Simulation summary

With B3LYP-D4/C-PCM with 12 explicit outer waters, we obtain for aqueous [Al(HO2)(H2O)5]²⁺ (octahedral, singlet, ligand bound by 1 O, protonated at O; ligand, in any protonation state: peroxide) a dav(Al–O_ligand) of 1.895 Å, a mean Al–O(H2O) bond length of 1.917 Å, a hydrogen-bond number NHB (donor: solute, acceptor: outer waters) of 10 and a number of H-bonds accepted from outer-shell waters of 2.

With B3LYP-D4/C-PCM with 12 explicit outer waters, we obtain for [Al(H3SiO4)(H2O)5]2+ (solvent: water) (octahedral, singlet, ligand bound by 1 O, protonated at O ×3; ligand, in any protonation state: silicate) a dav(Al–O_ligand) of 1.800 Å, a mean Al–O(H2O) bond length of 1.944 Å, a hydrogen-bond number NHB (donor: solute, acceptor: outer waters) of 10 and a number of H-bonds accepted from outer-shell waters of 3.

Calculations on aqueous [Al(SO3)(H2O)5]⁺ (octahedral, singlet, ligand bound by 1 O; ligand, in any protonation state: sulfite) with B3LYP-D4/C-PCM with 12 explicit outer waters yield a dav(Al–O_ligand) of 1.891 Å, a mean Al–O(H2O) bond length of 1.919 Å, a hydrogen-bond number NHB (donor: solute, acceptor: outer waters) of 8 and a number of H-bonds accepted from outer-shell waters of 5.